{"compound": "V₄W", "space_group": "#87", "method": "WC", "cell volume per atom [Å3/atom]": 13.6}
{"compound": "Cu4Hg2SiGeS4Se4", "space_group": "P1", "system": "at 8 GPa", "method": "HSE06 hybrid DFT", "calculated band gap E_g [eV]": 1.32}
{"compound": "MgMn₃SSe₃", "space_group": "#156", "system": "on the lattice of MgZn3SSe3", "method": "DFT (PBEsol)", "magnetic moment [μB per atom]": 1.83}
{"compound": "Na₄AuI₅", "space_group": "#166", "method": "HSE06 hybrid DFT", "calculated band gap E_g [eV]": 2.59}
{"compound": "InAl₆Sb₇", "space_group": "#146", "system": "on the lattice of InGa6Sb7", "method": "DFT (PBEsol)", "hole eff. mass (directional harmonic avg.) [m_0]": 0.165}
{"compound": "RuCo₆", "space_group": "#12", "method": "DFT (PBEsol)", "remark": "doubtful", "magnetic moment [μB per atom]": 1.29}
{"compound": "Ni₄Au₅", "space_group": "#139", "method": "DFT (PBEsol)", "N(E) within ~0.2 eV of E_F [states/eV per atom]": 1.230, "largest local magnetic moment (spin contribution) [μB]": 0.242}
{"compound": "Cd₄Te₃Se", "space_group": "#215", "system": "-1.6% biaxial strain in the (001) plane", "method": "DFT (PBEsol)", "effective mass of electrons [m_0]": 0.05}
{"compound": "MoRu3Ni2", "space_group": "Amm2", "system": "+2% uniaxial strain along [100]", "method": "r²SCAN+rVV10", "N(E) within ~0.2 eV of E_F [states/eV per atom]": 1.012, "strain energy per atom [meV per atom]": 6.712, "uniaxial normal stress (compression negative) [GPa]": 8.424}
{"compound": "K₂SeCl₂Br₄", "space_group": "#87", "method": "TM", "effective mass of electrons [m_0]": 0.41}
{"compound": "W₄MoGe₃", "space_group": "#140", "method": "r2SCAN meta-GGA", "ΔH_f [eV per atom]": 0.16}
{"compound": "KCdCO₃F", "space_group": "#187", "system": "at 1.5 GPa", "method": "DFT (PBEsol)", "remark": "doubtful", "hole eff. mass (directional harmonic avg.) [m_0]": 6.179}